DFT results

At the r2SCAN meta-GGA level, Si on Pb's site in PbZrO3 [Pbam] (on the 4g site with 4 O neighbours at a mean 2.50 Å) shows a nearest-neighbour Si–O distance, charge state +2 of 1.65 Å, a silicon displacement from the lattice site in the +2 charge state of 0.76 Å, a nearest-neighbour Si–O distance, charge state 0 of 1.76 Å, a silicon displacement from the lattice site in the 0 charge state of 0.63 Å, a nearest-neighbour Si–O distance, charge state -2 of 1.75 Å and a silicon displacement from the lattice site in the -2 charge state of 0.66 Å.
According to DD-RSH-CAM, Si in an interstitial position (Si_i) in C-type La2O3 (remark: this charge state isn't settled) has a nearest-neighbour Si–O distance, charge state +4 of 1.62 Å, a nearest-neighbour Si–O distance, charge state +3 of 1.61 Å, a nearest-neighbour Si–O distance, charge state +2 of 1.67 Å and a nearest-neighbour Si–O distance, charge state 0 of 1.72 Å.
According to DD-RSH-CAM, Si in an interstitial position (Si_i) in normal spinel MgAl2O4 (remark: the guest may have taken a host atom's site) has a nearest-neighbour Si–O distance, charge state +4 of 1.76 Å.